ordered BiSb₀.₅As₁.₅ (Cm, #8); DFT (PBE); mean distance from Sb to its 6 nearest neighbours 3.138 Å; mean distance from Bi to its 6 nearest neighbours 3.180 Å
Ge₂BiSbS₅ (Cm, #8); r2SCAN meta-GGA; mean distance from Sb to its 6 nearest neighbours 2.776 Å; mean distance from Bi to its 6 nearest neighbours 2.840 Å